Calculated properties

Q: What does HSE06//r2SCAN+rVV10 give for Ge(100)-(2×1):Cl (one Cl on each dimer atom) with 4.7 Cl per nm² replaced by F (1.28 nm² supercell) (remark: r2SCAN+rVV10 missed its lab check on level shifts)?
A: The shift of the vacuum level from the unmodified surface (against the potential deep in the slab) is 0.59 eV.

Task: estimate the r2SCAN+rVV10 result for β-Si₃N₄(0001) terminated with 6.0 OH and 6.0 NH per nm², at an adsorbed HF coverage of 2.7 per nm² (1.50 nm² supercell) (remark: a rebuilt layer, which a real surface needn't reach; the starting surface has a lower form).
Answer: shift of the vacuum level from the unmodified surface (against the potential deep in the slab) -1.17 eV

Task: estimate the HSE06//r2SCAN+rVV10 result for 4H-SiC(0001) with one H on each top Si atom, after adsorbing 6.1 HF per nm² (0.98 nm² supercell) (remark: a rebuilt layer, which a real surface needn't reach; on the hexagonally stacked one of this polytype's two terraces; r2SCAN+rVV10 missed its lab check on level shifts).
Answer: shift of the vacuum level from the unmodified surface (against the potential deep in the slab) 0.67 eV